Computed values

| Formula | Symmetry | System | Theory | Remark | Result |
|---|---|---|---|---|---|
| Hf₀.₅Zr₀.₅O₂/SiO₂/Si(001) | - | O atom (bonded to 1 Si at 1.61 Å and 1 Zr at 1.97 Å with an angle of 125°; 5.1 Å from the defect's centre; 2.2 Å into the amorphous SiO2 from the SiO2/Hf0.5Zr0.5O2 interface nearest the channel's lower face) at interstitial H (charge -1; 1.8 Å into the amorphous SiO2 from the SiO2/Hf0.5Zr0.5O2 interface nearest the channel's lower face) in a stack | HSE06 | one small model of the interface | intrinsic-atomic-orbital (IAO) charge of O (ground state) -0.86 e |
| Co(Me-amd)2 adsorbed on Si-terminated CoSi2(111) precovered with 6.1 I per nm² | - | 1.49 nm² cell, Me-amd: N,N'-dimethylacetamidinate | r²SCAN+rVV10//rev-vdW-DF2 | the same calculation in rev-vdW-DF2 missed its lab check on clean surfaces; an adsorbed state may be short-lived; the search may have missed a lower arrangement of the layer; may be bound too weakly, as this method favours another spin | adsorption energy (negative if bound) -1.31 eV |
| interstitial O near the interface of Al2O3 on Si(001) | - | 1.9 Å into the Si from interface 2, the lower (001) face of Si against Al2O3, bonded to 2 Si at charge 0, bonded to 2 Si at charge -2 | HSE06 | one site in one model; includes a wider rearrangement of the stack; its rebonding leaves an atom further out short of a bond; not converged with the cell's size; its depth differs with its charge; this method missed its lab check | transition level above valence band of Si (0/-2) 1.13 eV; transition level below conduction band of Si (0/-2) -0.01 eV; transition level above valence band of amorphous Al2O3 (0/-2) 4.56 eV; transition level below conduction band of amorphous Al2O3 (0/-2) 0.88 eV |
| a shorted capacitor of wurtzite Al0.67Sc0.33N (0001) between Mo(110) electrodes | - | 8 cation planes thick, ordered alloy with zigzag chains of the rarer cation, bcc Mo strained to fit the film, abrupt single-domain model, with W in place of the metal of the electrode's first plane at its top interface, polarized away from the top interface, at the interface that the polarization points away from | r²SCAN+rVV10 | not checked against measurements | areal density of contacts from the film's N to the electrode's W 18.1 per nm²; shortest length of contacts from the film's N to the electrode's W 2.05 Å; mean length of contacts from the film's N to the electrode's W 2.32 Å; areal density of contacts from the film's Al to the electrode's W 18.1 per nm²; shortest length of contacts from the film's Al to the electrode's W 2.68 Å; mean length of contacts from the film's Al to the electrode's W 3.05 Å |
| NbSi2 | P6222 | Ag migration by the vacancy mechanism, on Nb's site, paired with a vacancy of Nb | RPBE on r²SCAN geometries | the same calculation in r2SCAN missed its lab check; an upper bound | activation energy of diffusion at a fixed vacancy concentration 4.39 eV |
| 4H-SiC(0001), with one OH on each top Si atom | - | ordered monolayer of the aminosilane C16H34F3NSi (O-H* + R-SiMe2(NMe2) → O-SiMe2R* + HNMe2, R = 12,12,12-trifluorododecyl), 2.04 molecules per nm², 1 per cell | optB88-vdW on rev-vdW-DF2 geometries | this kind of calculation missed its lab check; on the hexagonally stacked one of this polytype's two terraces; such changes were mostly too negative; the uncoated slab has two close forms, which differ in work function; the reference surface relaxed to a lower form | change in work function on coating (the step in the vacuum level, with no band bending) 0.66 eV |
| hexagonal GaN | - | substitutional calcium impurity at the gallium site (Ca_Ga), charge state 0, total spin 1/2, point group approx. Cs | PBEsol on HSE06 geometries | - | net spin on all the Ca atoms 0.03 electrons; net spin on all the Ga atoms 0.00 electrons; net spin on all the N atoms 0.97 electrons |
| the gas-phase protolysis SiF3OCH3 + CH3OH → SiF2(OCH3)2 + HF | - | - | transition-state theory with Eckart tunneling on ωB97M-V//ωB97X-D3(BJ) | this method missed its lab check on rates | log10 of the reaction probability per collision (100 °C, high-pressure limit) -16.5; log10 of the reaction probability per collision (200 °C, high-pressure limit) -14.3; log10 of the reaction probability per collision (300 °C, high-pressure limit) -12.8; log10 of the reaction probability per collision (400 °C, high-pressure limit) -11.7 |
| H₃PO₄ attack on an YF₂(H₂O)-OY(OH)₂(H₂O) cluster representing Y₂O₃ with Y–O bond rupture in aqueous medium | - | alternative path (not the lowest found) with the incoming ligand adding to the metal first, 3 extra explicit waters, 1 M etchant | LC-ωPBE-D3(BJ)/SMD//B3LYP-D4 | this method missed its lab check; the metal has fewer neighbors than in many solids, so may react far more easily than its film; the metal may hold too few waters; ωB97M-V's barriers on metals are below measured ones; forms with a further bridge, which can be much lower, were left out | Gibbs energy barrier at 25 °C (largest rise from the reactants or any minimum reached first) 39.6 kJ/mol |
| zinc-blende InP | F-43m | In on P's site, charge 0, spin 1, about C3v symmetry, nucleus: P with 4 In at 2.56 to 2.57 Å, 4.19 Å from the atom with the most spin, mean of 6 alike | HSE06 | the isotropic part lacks core polarization | isotropic ³¹P hyperfine coupling a 39.7 MHz; axial ³¹P hyperfine coupling b (A∥ = a + 2b) 11.8 MHz |
| Ga-doped InP (F-43m, 6.1×10²⁰ cm⁻³, 3.12% of In sites substituted) | - | periodic dopant array, charge state q = 0, cell fixed to the undoped r2SCAN+rVV10 lattice, no SOC | LAK on r²SCAN geometries | not checked against measurements | dopant scattering potential for electrons (rms matrix element times cell volume, between states 0.93 Å⁻¹ apart and 0.90 eV from the band edge) 73 eV Å³ |
| α-cristobalite SiO₂(101) slab bearing 4.9 single silanols (≡Si-OH) per square nanometer of surface | - | band of the O-H stretch of weakly hydrogen-bonded OH bonded to Si (the 3rd highest in wavenumber of 3 such; one mode per cell) at the reacting site after the step Hf-O-H* + HfCl4 → Hf-O-HfCl3* + HCl (earlier: HfCl4 binds at O-H and loses Cl as HCl, then H2O replaces the grafted group's Cl with OH, releasing HCl (three times)), computational cell 1.6 nm² in area | rev-vdW-DF2 | such values missed their lab check in r2SCAN+rVV10; the product may have lower forms | harmonic wavenumber 3494 cm-1 |
| adsorbate-free α-Al₂O₃(1-102) | - | ordered monolayer of the phosphonic acid C6H7O3P (R-PO(OH)2 → RPO3H* + H*, R = phenyl, H* on a surface anion), 2.74 molecules per square nanometre, with 2 in the computational cell | rev-vdW-DF2 | this kind of calculation missed its lab check; protons moved, so the layer isn't quite the equation's product | monolayer thickness (from the uncoated surface's top atom to the molecules', not counting H) 5.0 Å |
| Ir_4 on clean monoclinic ZrO₂(-111) | - | most stable structure located, not reacted with the substrate | rev-vdW-DF2 | the same calculation in r2SCAN+rVV10 missed its lab check | energy per atom relative to the bulk metal 2.55 eV; binding energy per atom against free atoms (positive if bound) 5.16 eV |
| step N₂H₄* + Cl* → NH₂NH* + HCl* on Ir(111) with a preadsorbed Cl coverage of 7.8 nm⁻² | - | slab area 1.03 × 10⁻¹⁴ cm² per cell | r²SCAN+rVV10//rev-vdW-DF2 | the same calculation in rev-vdW-DF2 missed its lab check on clean surfaces' barriers; the barrier may be too high, as the path starts above the reactants' lowest state; the layer rearranges into a higher form than its reference, and a lower one may exist; the search may have missed a lower arrangement of the layer | reverse activation barrier from the separately adsorbed products 0.26 eV |
| gaseous Al(tBu) | - | name: (tert-butyl)aluminium | G0W0@ωB97X-D3(BJ)//ωB97X-D3(BJ) | not checked against measurements | binding energy of occupied level 8 (counted from the highest, with levels of like energy grouped) 17.9 eV; binding energy of occupied level 9 (counted from the highest, with levels of like energy grouped) 22.2 eV; binding energy of occupied level 10 (counted from the highest, with levels of like energy grouped) 24.9 eV |
| Ru(0001), with a quarter layer of O in hcp hollows (2×2) | - | surface Ru atom (bonded to 9 Ru, and to Cl of the adsorbate; 1.2 Å below the adsorbate-free surface's top heavy atom) beside intact adsorbed GeCl4, coverage 0.99 per nm² | RPBE ΔSCF on r²SCAN+rVV10 geometries | its lab check passed, but had no case like this; at best metastable, as a reacted form is lower | core-level Ru 3d5/2 binding energy (from the Fermi level, calibrated to one measured line) 279.63 eV; core-level Ru 3d5/2 binding-energy shift (relative to the substrate's own line) -0.37 eV |
| clean m-HfO₂(001) | - | surface O atom (bonded to 4 Hf; 2.7 Å below the adsorbate-free surface's top heavy atom) beside intact adsorbed MoF6, areal coverage of 0.95 per square nanometer | r²SCAN on r²SCAN+rVV10 geometries | the surface is metastable, as it has a lower form; partly dissociated, with a bond stretched by over 18%; at best metastable, as a reacted form is lower; a bond of the surface opens | Bader charge of O (ground state) -1.34 e; Bader charge of O (with the core hole, counting its charge) -0.82 e |
| inverse spinel Zn₂SnO₄ | P4₁22, tetragonal | substitutional tantalum impurity at the zinc site (Ta_Zn), Wyckoff 4a site, 6-fold coordinated by O, mean neighbour distance 2.13 Å | HSE06 | this charge state isn't settled | distance from the Ta atom to its nearest neighbour, O (charge +3) 1.91 Å; displacement of the Ta atom from the lattice site (charge +3) 0.07 Å; distance from the Ta atom to its nearest neighbour, O (charge +2) 2.00 Å; displacement of the Ta atom from the lattice site (charge +2) 0.01 Å |
| electron-impact ion-pair formation from gas-phase Cr(CO)₅(PH₃) producing Cr(CO)₄(PH₃)⁻ and CO⁺ | - | - | ωB97M-V//ωB97X-D3(BJ) | not checked against measurements | thermochemical threshold energy at 0 K 14.38 eV |
| amorphous InGaZnO_x (In/Ga/Zn molar ratio 1/1/4) | - | 12 O atoms (those within 4 Å of the defect) at an O vacancy (charge +2; the missing O was bonded to 1 Ga and 2 Zn; nearest metals Zn at 2.1 Å, Zn at 2.3 Å, Ga at 2.9 Å, Zn at 3.1 Å and Zn at 3.2 Å) | r²SCAN | not checked against measurements; a learned potential made the glass; without the cell's charged background, about 0.2 eV higher per unit of positive charge | mean initial-state O 1s binding-energy shift (relative to the same atoms without the defect) 0.15 eV |
| otherwise clean GaSb(110) | - | reaction C2H5* + H* → C2H6(g) (recombinative desorption) at two bonded surface atoms (Ga-C2H5 and Sb-H), 1.58 nm² cell | transition-state theory on RPBE//r²SCAN+rVV10 | r2SCAN+rVV10 missed its lab check on barriers | log10 of the rate constant of crossing the barrier in s⁻¹ (400 °C) 3.7; log10 of the rate constant of crossing the barrier in s⁻¹ (550 °C) 5.4; log10 of the rate constant of crossing the barrier in s⁻¹ (700 °C) 6.5 |
| single adatom of Sb at a step of type A (square microfacet) on Pd(111) | - | - | transition-state theory on RPBE with PBEsol's prefactor | the same calculation in r2SCAN+rVV10 missed its lab check on barriers; the slab's magnetism may be an artefact | rate per path of hopping along the step's foot (25 °C) 18000 s⁻¹; rate per path of hopping along the step's foot (100 °C) 790000 s⁻¹; rate per path of hopping along the step's foot (250 °C) 6.1e+07 s⁻¹; rate per path of hopping along the step's foot (400 °C) 6.7e+08 s⁻¹ |
| H interstitial in amorphous In-Ga-Zn-O (In:Ga:Zn = 10:1:1) | - | mean over samples, Fermi level at the conduction band minimum, against ½H₂ | r²SCAN | a learned potential made the glass; the activation energy is too high, to judge by measurements | lowest formation energy plus long-range migration barrier (charge +1) -0.41 eV |
| beta-Ga₂O₃ (010) (clean surface) | - | Si atom (in Cl2HSi; bonded to H and 2 Cl, and to O of the surface) of reacted SiHCl3 (split into Cl2HSi (on Ga and O) and Cl (on Ga)), areal coverage of 0.73 per square nanometer | r²SCAN+rVV10 | the surface is metastable, as it has a lower form; other products may be lower | bond length Si-H 1.47 Å; shortest bond length Si-Cl 2.03 Å; longest bond length Si-Cl 2.11 Å; bond length Si-O (to the surface) 1.61 Å; height above the adsorbate-free surface's top heavy atom 1.8 Å |
| wet-etch step in which H₃PO₄ and H₃O⁺ in water jointly break the Si-O bond of the SiO₂ cluster model SiF₃-OSi(OH)₃ | - | 3 extra explicit H2O, [preassociated etchant] = 1 M, associative mechanism | ωB97M-V/C-PCM//B3LYP-D4 | this method missed its lab check | log10 of the Eyring rate per bond in s⁻¹ (25 °C, 1 mol/L of preassociated etchant) 0.8 |
| vapor-phase conversion of TiH₃Cl and SiH₄ into TiH₄ and SiH₃Cl by exchange of ligands | - | - | ωB97M-V//ωB97X-D3(BJ) | not checked against measurements; the saddle lies below the separated products | activation enthalpy at 298 K (from separated reactants, singlet path) 93.0 kJ/mol |
| the reaction Hf(NH)Br* → HfBr* + NH* on Hf/N-terminated HfN(100) | - | - | optB88-vdW//rev-vdW-DF2 | this method puts whole depositions too far uphill | reaction energy (each species adsorbed separately) 2.31 eV |
| HfSiO4 | I41/amd | P on Si's site next to Y on Hf's site, in its lowest form at each charge | HSE06 | not checked against measurements | transition level above valence band (+1/0) 0.03 eV; pressure coefficient of the transition level's height above the valence band (+1/0) -8 meV/GPa; pressure coefficient of the transition level's depth below the conduction band (+1/0) 32 meV/GPa |
| hydroxylated wurtzite ZnO(10-10) bearing terminal OH, bridging OH and H₂O at 3.0, 3.0 and 3.0 per nm² respectively | - | O atom (in C9H21O3Ti; bonded to C and Ti; accepting an H bond from O; one of 3 alike) of the adsorbed product of the step O-H* + Ti(OiPr)4 → O-Ti(OiPr)3* + iPrOH, areal coverage of 0.75 per square nanometer | r²SCAN ΔSCF on r²SCAN+rVV10 geometries | its lab check passed, but had no case like this; the product may have lower forms | core-level O 1s binding energy (from the vacuum level of the adsorbate-free surface, calibrated to one measured line) 535.80 eV; core-level O 1s binding-energy shift (relative to the substrate's own line) 0.85 eV; initial-state part of the O 1s shift (relative to the substrate's own line) -0.08 eV; final-state (screening) part of the O 1s shift (relative to the substrate's own line) 0.93 eV |
| Al(EtCp) adsorbed on Al/Ru-terminated RuAl(110) | - | - | detailed balance with unit sticking on rev-vdW-DF2 | this method missed its lab check on binding energies | log10 of the desorption rate constant in s⁻¹ (200 °C) -15.7; log10 of the desorption rate constant in s⁻¹ (300 °C) -9.8; log10 of the desorption rate constant in s⁻¹ (400 °C) -5.7 |
| step MoO₂F₂* + Al* → MoO₂F* + AlF* on Mo(110) with a preadsorbed Al coverage of 14.3 nm⁻² | - | slab area 1.12 × 10⁻¹⁴ cm² per cell | harmonic transition-state theory on rev-vdW-DF2 | this method missed its lab check on clean surfaces' barriers; an adsorbed state may be short-lived; it may split as it lands; the path may rise further; only an estimate, as no saddle converged; may be too fast, as any rise to the separated fragments isn't counted; further bonds break past the saddle | log10 of the forward rate constant in s⁻¹ (200 °C, per site at unit coverages) 5.7; log10 of the forward rate constant in s⁻¹ (300 °C, per site at unit coverages) 7.1; log10 of the forward rate constant in s⁻¹ (400 °C, per site at unit coverages) 8.1 |